First-principles data

clean Ru(0001), tetrakis(tert-butoxo)hafnium adsorbed on a full inhibitor layer of trimethoxy(propyl)silane (bound by Si(nPr)(OMe)3 → SiC6H15O3* + ½ H2; 1.9 per nm²), less one molecule per cell,, 1.57 nm² cell | transition-state theory on optB88-vdW//r2SCAN+rVV10 (remark: not checked against measurements; with estimated vibrations) | Arrhenius activation energy of molecular desorption at 250 °C 1.42 eV | lg(k_des/s⁻¹), molecular desorption, T = 150 °C 3.9 | lg(k_des/s⁻¹), molecular desorption, T = 250 °C 7.1 | lg(k_des/s⁻¹), molecular desorption, T = 350 °C 9.3
copper (Fm-3m), W-S complex formed by replacing two Cu atoms with one W and one S, 108-site supercell, 4.55 Å apart, on lattice sites 4.37 Å apart, sharing 2 host neighbours | r²SCAN | minimum S-Cu distance 2.45 Å | displacement of S from the ideal lattice site 0.16 Å
InGaZnO4 (P2/m), Mg on Zn's site next to a vacancy of Zn, Ga and Zn ordered in rows, charge -1, spin 1/2, about C1 symmetry, nucleus: Ga with 4 O at 1.82 to 1.89 Å, 2.39 Å from the atom with the most spin | DD-PBE0 on HSE06 geometries (remark: this charge is never the stable one; the isotropic part lacks core polarization) | A_iso(⁶⁹Ga) -56.2 MHz | b(⁶⁹Ga) (axial hf term, A∥ = a + 2b) 1.10 MHz
H-terminated Si(100)-(2×1), one H per dimer atom, etch step (*Si)2(*SiH)SiH + HF(g) → (*Si)(*SiH)SiHF + *SiH (HF breaking the Si-Si back bond), 1.18 nm² cell | ωB97M-V//r2SCAN+rVV10 (remark: r2SCAN+rVV10 missed its lab check on barriers) | activation energy E_a, referenced to the adsorbed state 1.85 eV | transition-state energy relative to the separated reactants 1.64 eV | reverse activation energy 2.18 eV | highest overall barrier between any state and a later state on the energy profile 1.85 eV
gas-phase reaction MoCl5 + SiH(NH2)3 → MoHCl4 + SiCl(NH2)3, second reactant: a molecular model of a hydride on nitride; surface modeled: silicon nitride | transition-state theory with Eckart tunneling on ωB97M-V//ωB97X-D3(BJ) (remark: not checked against measurements; overstated, as the saddle lies below the reactants) | log10 of the per-collision reaction probability at 100 °C in the high-pressure limit -5.6 | log10 of the per-collision reaction probability at 200 °C in the high-pressure limit -5.8 | log10 of the per-collision reaction probability at 300 °C in the high-pressure limit -6.0 | log10 of the per-collision reaction probability at 400 °C in the high-pressure limit -6.1
H-covered 4H-SiC(000-1) with bilayer steps, apart from the reacting sites, reaction SiCl4(g) → SiCl3* + Cl* (dissociative adsorption; SiCl3 goes to the C atom and Cl to the Si atom) at an atom of a step's edge and the lower terrace's nearest (bare Si and bare C), 2.62 nm² cell | transition-state theory on r2SCAN+rVV10 (remark: this method missed its lab check on barriers) | log10 of the gas-surface reaction rate in s⁻¹ per free site at a reactant gas pressure of 1 Torr and 1100 °C 0.5 | log10 of the gas-surface reaction rate in s⁻¹ per free site at a reactant gas pressure of 1 Torr and 1350 °C 0.7 | log10 of the gas-surface reaction rate in s⁻¹ per free site at a reactant gas pressure of 1 Torr and 1600 °C 0.8 | log10 of the rate coefficient in s⁻¹ for crossing the barrier out of the adsorbed state at 1100 °C 9.5
aqueous-phase Si–C scission by HF2⁻ in the Si(OH)3-CH2SiH3 cluster model of SiC or SiCO, 6 further explicit waters, etchant at 1 mol/L, associative path | r2SCAN-D4/SMD//B3LYP-D4 (remark: this method missed its lab check; the change with temperature is unreliable) | log₁₀(k_TST/s⁻¹) per bond (80 °C, [etchant] = 1 M) -9.3
BaRu3Sn6 (Cmcm), r2SCAN structure, axes c < a < b | r²SCAN | ρ₀λ product along a (constant mean free path approximation) 38.2 ×10⁻¹⁶ Ω m² | (ρ₀λ)_b, constant mean free path 309 ×10⁻¹⁶ Ω m² | product of bulk resistivity and electron mean free path for current along c, with constant mean free path 18.9 ×10⁻¹⁶ Ω m² | product of bulk resistivity and electron mean free path ρ_0λ (constant λ, conductivity averaged over directions) 36.4 ×10⁻¹⁶ Ω m²